DFT results

When O2* → 2 O* on CO-precovered Ru(0001) (9.8 CO/nm²) (1.02 nm² surface supercell) is calculated with r2SCAN+rVV10//rev-vdW-DF2 (remark: the same calculation in rev-vdW-DF2 missed its lab check on clean surfaces' barriers; any barrier to entering the layer is left out), the apparent activation barrier, referenced to the gas-phase reactant is -1.68 eV.

When N2H4* → NH2NH* + H* on Rh(111) precovered with 1.3 hfac nm⁻² (1.57 nm² cell, hfac: hexafluoroacetylacetonate) is calculated with r2SCAN+rVV10//rev-vdW-DF2 (remark: the same calculation in rev-vdW-DF2 missed its lab check on clean surfaces' barriers; any barrier to entering the layer is left out; the slab's lower magnetic state isn't used), the apparent activation barrier, referenced to the gas-phase reactant is -1.22 eV.

We ran optB88-vdW//rev-vdW-DF2 on the dissociation of adsorbed NH3 into adsorbed NH2 and H on the N-covered, Si-terminated TaSi2(10-12) surface (7.9 N nm⁻²) (1.53 nm² surface supercell) (remark: the same calculation in rev-vdW-DF2 missed its lab check on clean surfaces' barriers; the barrier may be too high, as the path starts above the reactants' lowest state; the surface itself rearranges; the layer rearranges into a higher form than its reference, and a lower one may exist; the search may have missed a lower arrangement of the layer; may include a further rebuilding of the surface; any barrier to entering the layer is left out) and found that its apparent activation barrier, referenced to the gas-phase reactant is -0.08 eV.

When the reaction Mo((CH3)3CN)2(N(CH3)2)2* → Mo((CH3)3CN)(N(CH3)2)2* + (CH3)3CN* on Si-terminated tetragonal MoSi2(112) precovered with 19.4 Mo per nm² (1.65 nm² cell) is calculated with RPBE//rev-vdW-DF2 (remark: only an estimate, as no saddle converged), the apparent activation barrier, referenced to the gas-phase reactant is -1.57 eV.

We ran rev-vdW-DF2 on the elementary step SiH3N(CH3)2(ads) → SiH2N(CH3)2(ads) + H(ads) on CH2CHCH2-precovered (2.9 nm⁻²) δ-Ni2Si(100) with Ni termination, indexed in the b < a < c setting (1.05 nm² surface supercell) (remark: this method missed its lab check on clean surfaces' barriers; the layer rearranges into a higher form than its reference, and a lower one may exist; the top lies below the separated reactants or products) and found that its apparent activation barrier, referenced to the gas-phase reactant is -1.42 eV and its transition-state energy relative to that on the clean surface, both referenced to the gas phase is 0.68 eV.

When the SiF3CH3* → CH3* + SiF3* step on the Ni/Si-terminated NiSi(010) slab (bulk axes ordered b < a < c) is calculated with RPBE//rev-vdW-DF2 (remark: only an estimate, as no saddle converged), the apparent activation barrier, referenced to the gas-phase reactant is 1.62 eV.

When the reaction MoCp(CO)2(NO)* → MoCp(CO)2* + NO* on Mo(110) precovered with 9.1 CO per nm² (1.75 nm² surface supercell) is calculated with rev-vdW-DF2 (remark: this method missed its lab check on clean surfaces' barriers; the barrier may be too high, as the path starts above the reactants' lowest state; the saddle has no imaginary mode on a rigid slab; a lower path, on which other bonds change too, may exist; any barrier to entering the layer is left out), the apparent activation barrier, referenced to the gas-phase reactant is -3.29 eV.

We ran optB88-vdW//rev-vdW-DF2 on the reaction Si3H8* → SiH3SiH2SiH2* + H* on Ru/Si-terminated CsCl-type RuSi(110) precovered with 7.2 Cl per nm² (0.97 nm² cell) (remark: the same calculation in rev-vdW-DF2 missed its lab check on clean surfaces' barriers; the barrier may be too high, as the path starts above the reactants' lowest state; the saddle has no imaginary mode on a rigid slab; the surface itself rearranges; the layer rearranges into a higher form than its reference, and a lower one may exist; any barrier to entering the layer is left out; the saddle is mainly another motion than the bond's breaking) and found that its apparent activation barrier, referenced to the gas-phase reactant is -1.01 eV.

We ran RPBE//rev-vdW-DF2 on SiCl4* → SiCl3* + Cl* on Si-terminated C54-TiSi2(111) with preadsorbed N(CH3)2 at 3.7 nm⁻² (1.36 nm² surface supercell) (remark: the barrier may be too high, as the path starts above the reactants' lowest state) and found that its apparent activation barrier, referenced to the gas-phase reactant is 2.36 eV and its transition-state energy relative to that on the clean surface, both referenced to the gas phase is 1.24 eV.

When the reaction Ti(N(CH3)2)2Cl2* → Ti(N(CH3)2)2Cl* + Cl* on Al-terminated Al3Ti(110) precovered with 7.1 CH3 per nm² (1.4 nm² cell) is calculated with r2SCAN+rVV10//rev-vdW-DF2 (remark: the same calculation in rev-vdW-DF2 missed its lab check on clean surfaces' barriers; the layer has a lower arrangement that the search missed; the layer rearranges into a higher form than its reference, and a lower one may exist; the search may have missed a lower arrangement of the layer; the layer is metastable; any barrier to entering the layer is left out; only an estimate, as no saddle converged), the apparent activation barrier, referenced to the gas-phase reactant is 0.11 eV.

We ran rev-vdW-DF2 on the decomposition of surface-bound SiH3N(CH3)2 to surface-bound SiH2N(CH3)2 and H on Si-terminated IrSi(011) (b < a < c) bearing an F precoverage of 5.1 per nm² (1.57 nm² surface supercell) (remark: this method missed its lab check on clean surfaces' barriers; any barrier to entering the layer is left out; only an estimate, as no saddle converged) and found that its apparent activation barrier, referenced to the gas-phase reactant is -0.99 eV.

When the reaction (CH3)2NNH2* → CH3N(CH2)NH2* + H* on Ir(111) precovered with 7.8 Cl per nm² (1.03 nm² cell) is calculated with r2SCAN+rVV10//rev-vdW-DF2 (remark: the same calculation in rev-vdW-DF2 missed its lab check on clean surfaces' barriers; the search may have missed a lower arrangement of the layer; any barrier to entering the layer is left out), the apparent activation barrier, referenced to the gas-phase reactant is -0.80 eV.

When the reaction Ru(C6H6)(chd)* → Ru(cyclo[CCHCHCHCHCH])(chd)* + H* on Al-terminated RuAl(100) precovered with 16.1 H per nm² (1.61 nm² cell, chd: 1,3-cyclohexadiene) is calculated with optB88-vdW//rev-vdW-DF2 (remark: the same calculation in rev-vdW-DF2 missed its lab check on clean surfaces' barriers; the barrier may be too high, as the path starts above the reactants' lowest state; any barrier to entering the layer is left out), the apparent activation barrier, referenced to the gas-phase reactant is -0.45 eV.

We ran optB88-vdW//rev-vdW-DF2 on the reaction Al(N(CH3)2)3* → Al(N(CH3)2)2* + N(CH3)2* on Al-terminated θ-CuAl2(001) precovered with 2.2 acac per nm² (1.83 nm² cell, acac: acetylacetonate) (remark: the same calculation in rev-vdW-DF2 missed its lab check on clean surfaces' barriers; the layer has a lower arrangement that the search missed; the surface itself rearranges; the layer rearranges into a higher form than its reference, and a lower one may exist) and found that its apparent activation barrier, referenced to the gas-phase reactant is -0.06 eV and its transition-state energy relative to that on the clean surface, both referenced to the gas phase is 1.89 eV.

When the reaction Pt(CH2CHCH2)2* → Pt(CH2CHCH2)* + CH2CHCH2* on Si-terminated PtSi(011) (axes b < a < c) precovered with 5.7 I per nm² (1.58 nm² surface supercell) is calculated with rev-vdW-DF2 (remark: this method missed its lab check on clean surfaces' barriers; the layer rearranges into a higher form than its reference, and a lower one may exist), the apparent activation barrier, referenced to the gas-phase reactant is -0.44 eV and the transition-state energy relative to that on the clean surface, both referenced to the gas phase is 2.88 eV.

When the reaction Co(iPr-dad)2* → Co(CH3CH(CH3)NCHCNCH(CH3)CH3)(iPr-dad)* + H* on Co/Si-terminated CoSi(100) precovered with 10.2 H per nm² (1.56 nm² cell, iPr-dad: 1,4-diisopropyl-1,4-diazabutadiene) is calculated with RPBE//rev-vdW-DF2 (remark: any barrier to entering the layer is left out), the apparent activation barrier, referenced to the gas-phase reactant is 2.64 eV.

When the reaction Al(N(CH3)2)3* → Al(N(CH3)2)2* + N(CH3)2* on Al/Ni-terminated NiAl(110) precovered with 3.0 (EtCp) per nm² (1.64 nm² surface supercell) is calculated with r2SCAN+rVV10//rev-vdW-DF2 (remark: the same calculation in rev-vdW-DF2 missed its lab check on clean surfaces' barriers; the layer rearranges into a higher form than its reference, and a lower one may exist), the apparent activation barrier, referenced to the gas-phase reactant is 1.01 eV.

We ran optB88-vdW//rev-vdW-DF2 on the dissociation of adsorbed SiHCl3 into adsorbed SiCl3 and H on the Cl-covered, Si-terminated NiSi2(111) surface (8.7 Cl nm⁻²) (1.15 nm² surface supercell) (remark: the same calculation in rev-vdW-DF2 missed its lab check on clean surfaces' barriers; the barrier may be too high, as the path starts above the reactants' lowest state; the surface itself rearranges; the layer rearranges into a higher form than its reference, and a lower one may exist) and found that its apparent activation barrier, referenced to the gas-phase reactant is 2.23 eV.

We ran r2SCAN+rVV10//rev-vdW-DF2 on the dissociation of adsorbed SiH2Cl2 into adsorbed SiH2Cl and Cl on the Co-covered, Si-terminated CoSi2(111) surface (5.4 Co nm⁻²) (1.12 nm² surface supercell) (remark: the same calculation in rev-vdW-DF2 missed its lab check on clean surfaces' barriers; the barrier may be far too high, as the path may not begin at the reactant's lowest pose; may include the slab's own magnetism; the program warned about an electronic state) and found that its apparent activation barrier, referenced to the gas-phase reactant is -0.59 eV.

We ran r2SCAN+rVV10//rev-vdW-DF2 on the reaction Nb(CH3)3Cl2* → Nb(CH3)2Cl2* + CH3* on Si-terminated NbSi2(10-12) precovered with 7.8 Cl per nm² (1.53 nm² cell) (remark: the same calculation in rev-vdW-DF2 missed its lab check on clean surfaces' barriers; the layer has a lower arrangement that the search missed; the surface itself rearranges; any barrier to entering the layer is left out; DFT didn't follow the whole path) and found that its apparent activation barrier, referenced to the gas-phase reactant is 0.11 eV.

When the reaction ScCp2Cl* → Sc(cyclo[CCHCHCHCH])CpCl* + H* on Al/Sc-terminated Al3Sc(111) precovered with 15.3 Al per nm² (2.03 nm² surface supercell) is calculated with r2SCAN+rVV10//rev-vdW-DF2 (remark: the same calculation in rev-vdW-DF2 missed its lab check on clean surfaces' barriers; the surface itself rearranges), the apparent activation barrier, referenced to the gas-phase reactant is -0.20 eV.

We ran r2SCAN+rVV10//rev-vdW-DF2 on the reaction AlI3* → AlI2* + I* on Al/Ir-terminated IrAl(110) precovered with 4.9 I per nm² (1.02 nm² cell) (remark: the same calculation in rev-vdW-DF2 missed its lab check on clean surfaces' barriers; any barrier to entering the layer is left out) and found that its apparent activation barrier, referenced to the gas-phase reactant is -0.40 eV.